{"compound": "SmCuCd", "space_group": "P6̄2m, no. 189", "method": "r2SCAN meta-GGA", "ΔH_f [eV/atom]": -0.3}
{"compound": "Ag2In2TeSe3", "space_group": "C2", "method": "r2SCAN+rVV10 and r2SCAN", "polaron-renormalised hole mass [m_e]": 0.30}
{"compound": "SrGaTeO₆", "space_group": "P3̄1c, no. 163", "method": "HSE06 hybrid DFT", "calculated band-gap energy [eV]": 0.6}
{"compound": "IrGa₃", "space_group": "P4₂/mnm, no. 136", "system": "193Ir Mössbauer parameters", "method": "r2SCAN meta-GGA", "quadrupole splitting ΔE_Q of Ir [mm/s]": 0.75, "electric field gradient V_zz at Ir [×10²¹ V/m²]": 4.53, "EFG asymmetry parameter η at the Ir site": 0.64}
{"compound": "Pb₂Cu₃Cl₈", "space_group": "C2/m, no. 12", "method": "HSE06 hybrid DFT", "max abs(m) in Cu atomic spheres [μ_B]": 0.63}
{"compound": "Mg2SiO4", "space_group": "Fd-3m", "system": "N on O's site", "method": "r2SCAN with HSE06 band edges", "ZPL (e⁻ capture at q = 0) [eV]": 3.51}
{"compound": "BaPt₄B₄", "space_group": "I4/m, no. 87", "method": "r2SCAN meta-GGA", "electric field gradient V_zz at B [×10²¹ V/m²]": -0.97}
{"compound": "Fe₁₃Ga₃", "space_group": "Amm2, no. 38", "system": "Vac_{Ga}⁰ center, Wyck. 2b, frac. coords. 0.5 0 0.53, Ga-rich environment", "method": "r2SCAN meta-GGA", "remark": "ends as Fe on Ga's site beside a vacancy of Fe", "formation enthalpy [eV]": 1.5}
{"compound": "Pb₁₅TiO₁₇", "space_group": "Pmm2, no. 25", "method": "r2SCAN+rVV10", "vibrational entropy at 50 K [J/(mol K)]": 175}
{"compound": "Ba2CaSi4B2O14", "space_group": "I-42m", "system": "at 300 K", "method": "r2SCAN meta-GGA", "phonon frequency below which 90% of the heat is carried [cm-1]": 364}
{"compound": "Li₄CuOsO₆", "space_group": "C2, no. 5", "method": "r2SCAN shifted to the HSE06 gap", "direct-transition absorption coefficient α(589 nm) [per μm]": 40}
{"compound": "Ca₆Ga₂Ge", "space_group": "Immm, no. 71", "method": "r2SCAN meta-GGA", "density of states at the Fermi level [per eV per atom]": 0.39, "bare electronic specific heat coefficient γ [mJ/(mol K²)]": 8.28}
{"compound": "Mn₃FeSi₄", "space_group": "R3, no. 146", "method": "r2SCAN+SOC", "magneto-crystalline anisotropy energy density K_MCA [MJ/m³]": 0.35, "anisotropy field B_a [T]": 0.97}
{"compound": "NbP(001) [I4₁md] grown on Ba₃In₂O₆(001) [I4/mmm]", "method": "r2SCAN+rVV10", "minimum atom–atom distance between film and substrate [Å]": 2.92, "interfacial dipole shift [eV]": 0.88}
{"compound": "Ba₅P₂O₂", "space_group": "Ima2, no. 46", "method": "HSE06+SOC", "intrinsic carrier concentration n_i at T = 900 K [cm⁻³]": 1.4e+15}
{"compound": "La₄Pt₂Au", "space_group": "I4₁/amd, no. 141", "system": "197Au Mössbauer parameters", "method": "r2SCAN meta-GGA", "quadrupole splitting ΔE_Q of Au [mm/s]": -1.73, "electric field gradient V_zz at Au [×10²¹ V/m²]": -16.3, "EFG asymmetry parameter η at the Au site": 0.00}
{"compound": "ZrPtAu", "space_group": "I4mm, no. 107", "method": "r2SCAN meta-GGA", "electric field gradient V_zz at Au [×10²¹ V/m²]": -15.2, "EFG asymmetry parameter η at the Au site": 0.00, "absolute value of the nuclear quadrupole coupling constant of gold [MHz]": 201, "max. NQR freq. (Au) [MHz]": 100}
{"compound": "Hf₃CuAu₂Zn₃", "space_group": "P6̄2m, no. 189", "system": "197Au Mössbauer parameters", "method": "r2SCAN meta-GGA", "quadrupole splitting ΔE_Q of Au [mm/s]": 2.63, "electric field gradient V_zz at Au [×10²¹ V/m²]": 24.8, "EFG asymmetry parameter η at the Au site": 0.00}
{"compound": "α-quartz GeO2", "space_group": "P3121", "system": "Y on Ge's site next to Y on Ge's site", "method": "HSE06 hybrid DFT", "magnetic moment (q = 0) [μ_B]": 0}
{"compound": "Ba₆Sc₂Al₄O₁₅", "space_group": "P2/c, no. 13", "system": "Sc_{Al} center, 4g (0.25, 0.25, 0.05), in the defect's most favourable growth limit", "method": "r2SCAN with HSE06 band edges", "remark": "further charges may be stable", "formation energy at the VBM for charge state 0 [eV]": 0.48}
{"compound": "RbAuH₂F₈", "space_group": "C2/m, no. 12", "method": "r2SCAN+rVV10", "absolute value of the nuclear quadrupole coupling constant of gold [MHz]": 36.0, "max. NQR freq. (Au) [MHz]": 19.0}
{"compound": "PrIr₂Ge₂", "space_group": "P4/nmm, no. 129", "system": "193Ir Mössbauer parameters", "method": "r2SCAN meta-GGA", "mean IS (vs. metallic Ir) [mm/s]": 0.10}
{"compound": "half-Heusler TiPtSn", "space_group": "F-43m", "method": "r2SCAN0", "ΔH_f [eV/atom]": -1.1}
{"compound": "Be₃Sc–SiO₂ interface", "method": "r2SCAN meta-GGA", "remark": "a learned potential made the glass", "unrelaxed work of adhesion [J m⁻²]": 2.569}
{"compound": "monoclinic Ba₂BiTaO₆", "system": "Pb_{Bi} center, at the allowed chemical potentials that minimize its formation energy", "method": "r2SCAN with HSE06 band edges", "remark": "The perfect crystal gains by a distortion that a defect or a carrier set off in another calculation, so it is probably unstable at 0 K, and these numbers are for the undistorted form", "defect formation energy E^f for a mid-gap Fermi level [eV]": -0.59}
{"compound": "wurtz-stannite CZSiS", "system": "r2SCAN-optimized structure", "expt.": "smallest direct gap 3.32 eV (wurtz-stannite, 300 K)", "method": "G0W0 from r2SCAN, plus r2SCAN's shift by spin-orbit coupling", "calculated E_g (direct) [eV]": 2.76}
{"compound": "MnNi₇As₂", "space_group": "I4/mmm, no. 139", "method": "r2SCAN+SOC", "μ_orb of Mn (spins ∥ c) [μ_B]": 0.015, "m_orb(Mn) for M ∥ a [μ_B]": 0.015}
{"compound": "zinc monoxide", "space_group": "P6₃mc, no. 186", "system": "Znᵢ center, at the allowed chemical potentials that minimize its formation energy", "method": "r2SCAN with HSE06 band edges", "remark": "further charges may be stable", "defect formation energy E^f for a mid-gap Fermi level [eV]": 0.58}
{"compound": "Sm₃AlC", "space_group": "Pm3̄m, no. 221", "method": "HSE06 hybrid DFT", "undoped Seebeck coefficient at 300 K in the density-of-states scattering model [uV/K]": 13, "undoped Seebeck coefficient at 600 K in the density-of-states scattering model [uV/K]": -18, "undoped Seebeck coefficient at 900 K in the density-of-states scattering model [uV/K]": -40}
{"compound": "In0.1875Ga0.8125N/In0.25Al0.75N on GaN(10−10)", "method": "HSE06+SOC", "remark": "the electron barrier from the first layer into the second missed its lab check", "conduction-band offset (In₀.₂₅Al₀.₇₅N minus In₀.₁₈₇₅Ga₀.₈₁₂₅N) [eV]": 0.443}
{"compound": "V₅IrPt₄", "space_group": "P4/mmm, no. 123", "method": "r2SCAN+SOC", "magneto-crystalline anisotropy energy density K_MCA [MJ/m³]": 0.18, "magnetic anisotropy energy (MAE) [meV per magnetic atom]": 0.032}
{"compound": "SrIrGe₂", "space_group": "Cmcm, no. 63", "method": "r2SCAN meta-GGA", "electric field gradient V_zz at Ir [×10²¹ V/m²]": 13.6, "EFG asymmetry parameter η at the Ir site": 0.72}